| Crystal | Symmetry | System | Theory | Remark | Result |
|---|---|---|---|---|---|
| interstitial H in amorphous InGaZnO4 of low density (5.24 g/cm³) | - | mean over sites | HISS | a learned potential made the glass; not checked against measurements | energy below the CB edge at which the +1 and -1 charge states have equal formation energies (only the hydride counted for -1) -0.43 eV |
| tetragonal BaTiO$_{3}$ | #99 | F at an interstitial site | DFT-HSE06 | the perfect host is probably unstable at 0 K; a lower state may be missing; a further charge may be stable; this method missed its lab check | lowest stable charge state -1 e |